Simulation summary

formula  space group  theory  result  measured
orthorhombic MnAlGe  Pnma, no. 62  r²SCAN with spin–orbit coupling  magnetic anisotropy constant 0.35 MJ/m³; magnetic anisotropy energy 0.094 meV per magnetic atom  MnAlGe (tetragonal, P4/nmm): magnetic anisotropy constant = 0.53 MJ/m³ (single crystal, 298 K, K1, easy axis c, magnetization curves)
orthorhombic Nb$_3$MnRu$_4$  Pmmm, no. 47  r²SCAN with spin–orbit coupling  magnetic anisotropy constant 0.19 MJ/m³; magnetic anisotropy energy 0.15 meV per magnetic atom  -
monoclinic MnNi$_4$Zn  C2/m, no. 12  r²SCAN with spin–orbit coupling  magnetic anisotropy constant 0.64 MJ/m³; magnetic anisotropy energy 0.090 meV per magnetic atom; magnetic anisotropy field 1.7 T; magnetic hardness parameter 0.95; bound on the energy product 174 kJ/m³  -
hexagonal Sc$_3$Zr$_3$MnBi$_2$  P$\bar{6}$2m, no. 189  r²SCAN with spin–orbit coupling  magnetic anisotropy constant 0.42 MJ/m³; magnetic anisotropy energy 0.55 meV per magnetic atom  -
tetragonal CrPd$_6$Cu  P4/mmm, no. 123  r²SCAN with spin–orbit coupling  magnetic anisotropy constant -0.73 MJ/m³; magnetic anisotropy energy -0.52 meV per magnetic atom  -
monoclinic MnSnTe$_4$  P2/m, no. 10  r²SCAN with spin–orbit coupling  magnetic anisotropy constant 1.70 MJ/m³; magnetic anisotropy energy 1.9 meV per magnetic atom  -
ZrFeP  Pnma  r²SCAN with spin–orbit coupling  magnetic anisotropy constant 0.054 MJ/m³; magnetic anisotropy energy 0.015 meV per magnetic atom  -
tetragonal CoNi$_2$  I4/mmm, no. 139  r²SCAN with spin–orbit coupling  magnetic anisotropy constant 1.41 MJ/m³; magnetic anisotropy energy 0.093 meV per magnetic atom; magnetic anisotropy field 3.0 T; magnetic hardness parameter 1.13; bound on the energy product 276 kJ/m³  -
tetragonal Co$_2$NiInN  P4/mmm, no. 123  r²SCAN with spin–orbit coupling  magnetic anisotropy constant 1.16 MJ/m³; magnetic anisotropy energy 0.20 meV per magnetic atom; magnetic anisotropy field 6.3 T; magnetic hardness parameter 2.63; bound on the energy product 42 kJ/m³  -
orthorhombic NbCoNi  Cmcm, no. 63  r²SCAN with spin–orbit coupling  magnetic anisotropy constant 0.38 MJ/m³; magnetic anisotropy energy 0.092 meV per magnetic atom  -
orthorhombic CoSnAs  Pmn2$_1$, no. 31  r²SCAN with spin–orbit coupling  magnetic anisotropy constant 0.16 MJ/m³; magnetic anisotropy energy 0.053 meV per magnetic atom  -
CaMn(CO3)2  R-3  r²SCAN with spin–orbit coupling  magnetic anisotropy constant 0.0029 MJ/m³; magnetic anisotropy energy 0.0020 meV per magnetic atom  -